First-principles data

We ran r2SCAN+U on Sr2YWO6 (space group C2/m) and found that its m_e* (DOS) is 2.3 m_e, its conduction band effective density of states N_c at 300 K is 8.5e+19 cm⁻³, its energy offset of the next same-spin conduction band is 0.11 eV, its hole mass is 5.6 m_e, its hole DOS effective mass is 7.7 m_e and its N_V (300 K) is 5.4e+20 cm⁻³.
When C13H8N4S4 (space group C2/c) is calculated with r2SCAN+rVV10, the m_e* (DOS) is 2.5 m_e, the conduction band effective density of states N_c at 300 K is 1e+20 cm⁻³, the CB1–CB2 separation is 0.00 eV, the hole mass is 7.1 m_e, the hole DOS effective mass is 7.3 m_e and the N_V (300 K) is 4.9e+20 cm⁻³.
We ran r2SCAN meta-GGA on PtGaS (space group P21) and found that its m_e* (DOS) is 1.5 m_e, its conduction band effective density of states N_c at 300 K is 4.8e+19 cm⁻³, its CB1–CB2 separation is 0.34 eV, its hole mass is 0.34 m_e, its hole DOS effective mass is 0.70 m_e and its N_V (300 K) is 1.5e+19 cm⁻³.
When K2PuSi2O6 (space group R-3m) is calculated with r2SCAN meta-GGA, the m_e* (DOS) is 21 m_e, the conduction band effective density of states N_c at 300 K is 2.5e+21 cm⁻³, the energy offset of the next same-spin conduction band is 0.30 eV, the hole mass is 2.1 m_e, the hole DOS effective mass is 1.9 m_e and the N_V (300 K) is 6.4e+19 cm⁻³.
We ran r2SCAN meta-GGA on Sr3Al2HfO8 (space group P-3m1) and found that its m_e* (DOS) is 0.47 m_e, its conduction band effective density of states N_c at 300 K is 8e+18 cm⁻³, its CB1–CB2 separation is 0.60 eV, its hole mass is 5.7 m_e, its hole DOS effective mass is 7.6 m_e and its N_V (300 K) is 5.3e+20 cm⁻³.
When Li3Tm2ScSe6 (space group C2/m) is calculated with r2SCAN meta-GGA, the m_e* (DOS) is 1.2 m_e, the conduction band effective density of states N_c at 300 K is 3.4e+19 cm⁻³, the CB1–CB2 separation is 0.42 eV, the hole mass is 0.81 m_e, the hole DOS effective mass is 2.7 m_e and the N_V (300 K) is 1.1e+20 cm⁻³.
When GaRhSe3 (space group Pnma) is calculated with r2SCAN+rVV10, the m_e* (DOS) is 2.8 m_e, the conduction band effective density of states N_c at 300 K is 1.2e+20 cm⁻³, the CB1–CB2 separation is 0.00 eV, the hole mass is 1.7 m_e, the hole DOS effective mass is 3.7 m_e and the N_V (300 K) is 1.8e+20 cm⁻³.
When Sr3Ge2B6O16 (space group P-1) is calculated with r2SCAN meta-GGA, the m_e* (DOS) is 0.62 m_e, the conduction band effective density of states N_c at 300 K is 1.2e+19 cm⁻³, the CB1–CB2 separation is 1.05 eV, the hole mass is 9.6 m_e, the hole DOS effective mass is 11 m_e and the N_V (300 K) is 9.1e+20 cm⁻³.